PBE+D3(BJ) predicts that the Sb_Se defect in trigonal SnTiS3Se (space group No. 156) (site fraction 1/4) has an a of 3.555 Å, a cell length c of 11.87 Å, a mean dopant-site bond length (CN = 3) of 2.887 Å and a change in average atomic volume of 1.349 %.
HSEsol gives a (110)-oriented film of Ge2N2O (approximately 9 Å thick, with P on the outermost N sites) an IP of 6.12 eV.
PET-OMat-S (machine-learned potential) gives the (10-10) face of 4H-ZnSe (film 6.9 angstroms in thickness) a surface energy per unit area of 0.36 J/m^2. Experimentally, ZnSe (F-43m) has a surface energy of 0.6 J/m² ((110) face, fracture energy, fracture experiments).
PBE+D3(BJ) gives a 2D sheet of orthorhombic Au2MgSiS4 (space group No. 31) (1 ML) an EA of 3.42 eV.